First-principles data

HSE run on rutile tin(IV) oxide, W_Sn defect, charge +1, spin 1/2, about D2h symmetry, nucleus: Sn with 6 O at 2.06 to 2.11 Å, 3.73 Å from the atom with the most spin, mean of 4 alike (remark: sensitive to the k-mesh; the isotropic part lacks core polarization) finished: ¹¹⁹Sn isotropic hyperfine parameter = -203 MHz, ¹¹⁹Sn dipolar hyperfine coupling T (A∥ = a_iso + 2T) = -5.37 MHz